Relaxed structures from a DFT study of the aqueous cleavage of the Al-P bond of Al(OH)2(H2O)-PH2 (a cluster model of AlP) by H3PO4; 3 further explicit waters

They can include metastable forms and fragments. Learned potentials proposed many of the starting structures.

The reactants' complex (1 Al, 15 H, 10 O and 2 P atoms, singlet), relaxed in B3LYP-D4 in a continuum of water:
28
pbc="F F F"
O -0.798 -0.18 1.612
Al -1.839 -0.636 0.227
O -0.726 -1.671 -0.705
O -2.153 0.774 -0.827
P -3.876 -1.58 0.96
O 2.906 0.4 0.808
P 2.475 -1.113 0.622
O 1.448 -1.468 1.763
O 1.689 -1.188 -0.733
O 3.673 -1.979 0.674
O -0.195 2.225 -1.287
O 0.767 1.937 1.121
O 1.483 0.795 -2.628
H -1.225 -0.118 2.479
H -1.015 -1.996 -1.57
H -1.065 1.615 -1.141
H -2.944 1.303 -0.648
H -4.234 -2.123 -0.307
H -3.3 -2.79 1.441
H 2.145 1.045 0.921
H 0.552 -0.979 1.734
H 0.635 -1.42 -0.714
H 0.467 1.695 -1.862
H 0.222 2.266 -0.369
H 0.125 1.226 1.406
H 0.761 2.621 1.808
H 1.7 0.086 -1.978
H 2.319 1.252 -2.806

The products' complex (1 Al, 15 H, 10 O and 2 P atoms, singlet), relaxed in B3LYP-D4 in a continuum of water:
28
pbc="F F F"
O -2.376 0.264 1.198
Al -0.868 -0.185 0.47
O -0.759 -1.798 -0.193
O 0.371 0.054 1.798
P -0.844 -0.523 4.794
O -0.319 0.911 -0.793
P 0.884 1.424 -1.607
O 0.315 1.902 -2.997
O 1.842 0.194 -1.874
O 1.653 2.528 -0.968
O 0.38 -1.881 -2.563
O 1.967 2.04 1.666
O -0.914 -0.075 -4.192
H -3.196 0.033 0.743
H -0.088 -1.992 -1.683
H 1.032 0.847 1.772
H 0.097 -0.105 2.735
H -1.701 -1.642 4.936
H -0.113 -0.735 5.99
H 2.887 1.78 1.828
H -0.664 -0.187 -5.122
H -0.498 -0.833 -3.715
H 0.768 -2.738 -2.792
H -1.229 -2.532 0.225
H -1.745 0.431 5.329
H 1.926 2.287 0.702
H 1.37 -0.645 -2.176
H -0.179 1.179 -3.511

An intermediate (1 Al, 15 H, 10 O and 2 P atoms, singlet), relaxed in B3LYP-D4 in a continuum of water:
28
pbc="F F F"
O 0.847 -0.608 1.683
Al 1.358 -0.912 0.019
O 2.713 -1.862 -0.515
O 0.125 -2.347 -0.275
P 2.999 1.238 0.505
O -0.378 1.602 2.228
P -1.363 2.139 1.105
O -2.476 0.955 0.94
O -2.01 3.385 1.608
O -0.68 2.183 -0.241
O -2.324 -1.436 -0.447
O -1.161 -0.807 -2.869
O 0.582 0.225 -1.191
H 0.316 -1.306 2.095
H 3.595 -1.475 -0.564
H -0.849 -2.089 -0.31
H 0.294 -2.943 -1.023
H 2.406 2.455 0.903
H 3.842 1.742 -0.51
H 0.112 0.738 2.001
H -3.06 0.863 1.711
H 3.961 1.132 1.534
H -3.095 -1.971 -0.206
H -2.394 -0.596 0.066
H -1.795 -1.046 -2.155
H -1.613 -0.136 -3.403
H 0.078 1.046 -0.8
H -0.031 -0.167 -1.888

An intermediate (1 Al, 15 H, 10 O and 2 P atoms, singlet), relaxed in B3LYP-D4 in a continuum of water:
28
pbc="F F F"
O 1.744 1.154 -0.184
Al 0.037 1.219 0.337
O -0.5 1.635 -1.523
O 0.477 0.522 2.195
P -0.988 3.152 1.265
O -0.954 -0.268 0.199
P -1.288 -1.599 -0.473
O -0.186 -1.903 -1.567
O -2.637 -1.671 -1.099
O -1.154 -2.716 0.648
O 1.168 -2.071 1.837
O 2.204 -1.419 -0.596
O -2.942 0.857 -2.19
H 2.382 1.352 0.516
H -1.436 1.396 -1.81
H 0.776 -0.428 2.192
H 1.128 1.022 2.712
H -0.492 4.096 0.324
H -0.011 3.446 2.256
H 1.73 -1.979 1.029
H 0.765 -1.772 -1.256
H -0.322 -2.603 1.19
H 1.663 -2.62 2.464
H -0.305 2.522 -1.865
H 3.013 -1.618 -1.091
H 2.142 -0.42 -0.506
H -3.068 0.786 -3.148
H -2.946 -0.075 -1.858

An intermediate (1 Al, 15 H, 10 O and 2 P atoms, singlet), relaxed in B3LYP-D4 in a continuum of water:
28
pbc="F F F"
O 1.427 0.575 -1.083
Al -0.005 0.999 0.187
O -1.213 1.596 -1.234
O 1.124 0.325 1.657
P 0.818 3.296 0.429
O -0.712 -0.682 0.041
P -0.469 -1.977 -0.781
O 0.819 -1.825 -1.585
O -1.692 -2.367 -1.576
O -0.266 -3.15 0.305
O 1.816 -2.274 1.844
O -1.489 1.319 1.498
O -2.676 -0.101 -2.589
H 1.475 1.131 -1.876
H -0.952 2.335 -1.803
H 1.393 -0.633 1.706
H 1.894 0.86 1.906
H 2.037 3.028 1.114
H 0.121 3.69 1.606
H 2.681 -2.477 1.452
H 1.298 -0.4 -1.398
H 0.494 -2.952 0.906
H 1.874 -2.577 2.765
H -1.754 0.944 -1.788
H -1.91 0.512 1.84
H -1.292 1.879 2.267
H -2.489 -0.082 -3.54
H -2.353 -0.993 -2.272

An intermediate (1 Al, 15 H, 10 O and 2 P atoms, singlet), relaxed in B3LYP-D4 in a continuum of water:
28
pbc="F F F"
O 0.844 0.05 -1.319
Al -0.638 0.947 -0.708
O -1.334 2.259 -1.622
O -1.875 -0.385 -1.283
P 1.014 2.963 0.041
O -0.567 -1.575 2.157
P -0.293 -0.093 2.22
O 1.147 0.318 2.412
O -1.161 0.432 3.483
O -0.929 0.648 0.999
O 0.611 -2.474 -1.932
O 2.796 -0.027 0.365
O -1.408 -2.624 -0.076
H 0.722 -0.906 -1.636
H 3.169 -0.92 0.414
H -2.007 -0.52 -2.235
H -1.791 -1.298 -0.849
H 0.341 3.902 0.852
H 2.193 2.837 0.805
H -1.105 -2.271 0.82
H 0.267 -2.668 -2.818
H -1.009 1.368 3.693
H 1.667 0.03 -0.711
H -0.113 -2.723 -1.31
H -2.159 2.077 -2.094
H 2.228 0.073 1.185
H -2.108 -3.273 0.092
H 1.495 3.853 -0.944

An intermediate (1 Al, 15 H, 10 O and 2 P atoms, singlet), relaxed in B3LYP-D4 in a continuum of water:
28
pbc="F F F"
O 1.346 -0.71 -1.334
Al 0.231 0.779 -0.798
O 0.39 1.681 -2.326
O -1.402 0.001 -1.478
P -1.315 2.741 0.322
O 0.76 -1.795 2.34
P 0.519 -0.318 2.153
O 1.724 0.592 2.329
O -0.587 0.059 3.275
O -0.159 -0.023 0.788
O 1.712 1.726 0.05
O 0.739 -2.924 -0.045
O -1.856 -2.475 -0.772
H 1.468 -0.851 -2.286
H 1.27 -3.732 -0.092
H -1.555 0.111 -2.429
H -1.616 -0.958 -1.238
H -1.53 4.041 -0.192
H -2.664 2.415 0.591
H -0.949 -2.788 -0.535
H 1.88 1.357 0.989
H -0.799 1.007 3.298
H 1.173 -1.604 -0.906
H 2.555 1.75 -0.428
H 0.973 2.45 -2.316
H 0.783 -2.594 0.903
H -2.15 -3.048 -1.496
H -0.945 3.109 1.635

An intermediate (1 Al, 15 H, 10 O and 2 P atoms, singlet), relaxed in B3LYP-D4 in a continuum of water:
28
pbc="F F F"
O 0.138 -2.365 0.475
Al 0.879 -0.76 1.048
O 2.128 -0.072 0.005
O 2.26 -1.821 2.049
P 0.087 0.252 3.037
O -1.426 -1.754 -1.363
P -1.484 -0.247 -1.32
O -0.525 0.161 -0.051
O -0.757 0.403 -2.564
O -2.819 0.404 -1.166
O 1.768 -0.186 -2.623
O -2.891 3.081 -0.796
O -0.481 2.658 0.314
H 0.678 -3.167 0.39
H 3.051 -0.191 0.265
H 2.889 -2.369 1.548
H 1.974 -2.354 2.811
H 0.381 -0.813 3.932
H -1.277 -0.107 2.862
H -0.522 -2.282 -0.321
H -0.5 1.196 0.119
H 0.225 0.146 -2.649
H 1.922 -1.099 -2.909
H 1.958 -0.177 -1.639
H -2.858 3.529 -1.655
H -2.938 2.112 -1.006
H -1.357 2.957 -0.055
H -0.506 2.867 1.261

An intermediate (1 Al, 15 H, 10 O and 2 P atoms, singlet), relaxed in B3LYP-D4 in a continuum of water:
28
pbc="F F F"
O 1.675 0.419 -0.824
Al 0.225 0.946 0.31
O -2.208 0.275 -2.813
O 0.904 0.017 1.858
P 1.197 3.1 0.872
O -0.655 -0.781 -0.122
P -0.385 -2.136 -1.134
O 0.898 -1.72 -1.837
O -1.607 -2.189 -2.02
O -0.239 -3.296 -0.175
O 1.245 -2.546 1.897
O -1.446 1.218 1.36
O -0.757 1.653 -1.182
H 1.473 -0.483 -1.305
H -3.151 0.434 -2.65
H 1.067 -0.991 1.863
H 1.624 0.444 2.348
H 2.53 2.661 1.114
H 0.848 3.138 2.251
H 0.716 -2.894 1.119
H 2.538 0.336 -0.389
H -1.481 -0.873 0.384
H 2.164 -2.794 1.715
H -2.047 -0.681 -2.558
H -2.04 1.933 1.076
H -1.361 1.287 2.326
H -0.401 2.418 -1.659
H -1.327 1.104 -1.826

The products' complex (1 Al, 15 H, 10 O and 2 P atoms, singlet), relaxed in B3LYP-D4 in a continuum of water:
28
pbc="F F F"
O 0.602 2.123 -1.326
Al -0.627 0.537 -1.202
O -1.116 0.729 -2.912
O -1.767 -1.025 -0.934
P 2.936 -1.213 0.656
O -1.653 1.425 2
P -0.428 0.529 1.953
O -0.53 -0.796 2.673
O 0.74 1.409 2.659
O 0.032 0.323 0.489
O -1.014 -2.73 0.907
O -2.032 1.729 -0.516
O 0.838 -0.626 -1.817
H 0.846 2.547 -0.487
H -2.03 1.703 0.504
H -1.475 -1.729 -0.27
H -2.076 -1.478 -1.734
H 3.22 -0.028 1.381
H 2.263 -1.873 1.713
H 1.554 -0.83 -1.17
H -0.793 -2.06 1.617
H 1.573 0.921 2.768
H 0.351 2.835 -1.937
H -0.17 -3.149 0.68
H -1.769 1.414 -3.098
H -2.936 1.538 -0.811
H 1.269 -0.4 -2.658
H 4.196 -1.826 0.87

The reactants' complex (1 Al, 15 H, 10 O and 2 P atoms, singlet), relaxed in B3LYP-D4 in a continuum of water:
28
pbc="F F F"
O -0.781 -0.287 1.559
Al -1.824 -0.745 0.193
O -0.734 -1.704 -0.813
O -2.151 0.766 -0.815
P -3.909 -1.711 0.679
O 2.907 0.332 0.714
P 2.502 -1.182 0.518
O 1.482 -1.565 1.656
O 1.716 -1.263 -0.841
O 3.71 -2.035 0.553
O -0.214 2.225 -1.397
O 0.808 1.857 1.111
O 1.563 0.717 -2.793
H -1.199 -0.238 2.432
H -1.042 -2.02 -1.674
H -2.92 1.321 -0.607
H -1.345 1.396 -1.102
H -3.431 -2.466 1.786
H -4.359 -0.62 1.477
H 2.137 0.969 0.859
H 0.587 -1.078 1.647
H 0.68 -1.469 -0.819
H 0.43 1.717 -1.958
H 0.218 2.272 -0.511
H 0.155 1.15 1.364
H 0.85 2.478 1.854
H 1.754 0.024 -2.123
H 2.41 1.16 -2.949
